Simulation summary

[binary-encounter-Bethe (BEB) theory on G0W0 levels//ωB97X-D3(BJ)] gaseous AsH2(OEt), name: ethoxyarsine (remark: not checked against measurements): 12 eV total electron ionisation (EI) cross-section = 0.439 Å², 15 eV total electron ionisation (EI) cross-section = 1.75 Å², 20 eV total electron ionisation (EI) cross-section = 4.49 Å², 30 eV total electron ionisation (EI) cross-section = 8.50 Å², 50 eV total electron ionisation (EI) cross-section = 11.6 Å², 70 eV total electron ionisation (EI) cross-section = 12.3 Å²
[PBEsol] Al [Fm-3m], solute Cu on the (111) surface, unreconstructed, with the B step (close-packed, with a triangular microfacet), on the vicinal (332) surface with terraces 13.1 Å wide, one Cu per 8.5 Å of step, with Cu in place of a top-layer Al atom at the step's foot (remark: converged only to about 0.04 eV): work function change relative to the clean surface = -0.01 eV
[HSE06 (partly with r²SCAN force constants) + T-matrix and Boltzmann transport] GaN (gallium nitride), P(i), charge state 0, 1 unpaired electron, defect density 1e20 cm⁻³, isotropic average (remark: the same calculation in r2SCAN missed its lab check; leaves out scattering by the defect's spin or reorientation; from a small supercell, whose images affect the defect strongly): relative decrease in lattice thermal conductivity κL at room temperature = 57 %, added lattice thermal resistivity Δ(1/κL) at room temperature = 5.6 m K/kW
[rev-vdW-DF2] clean Si(001)-2×1, band of the Si-P stretch of PH2 bonded to Si (mixed with the motion of the slab's own bonds; one mode per cell) at the reacting site after the step PH3(g) → PH2* + H* (at the two atoms of one dimer (bare Si and bare Si)), 2.4 nm² cell (remark: not checked against measurements; the product may have lower forms): out-of-plane IR intensity per cell = 2.0 km/mol